First-principles data

Compound, System, Theory, Remark, Quadrupole coupling C_Q of ¹⁷O [MHz]
a-InGaZnO4 obtained at a quenching rate of 3 K ps⁻¹, "O atom (bonded to 2 In and 1 Ga at 1.85 to 2.17 Å), quenched, defect-free, sample ID 2", HSE06 on r²SCAN geometries, such values missed their lab check; a learned potential made the glass, 4.37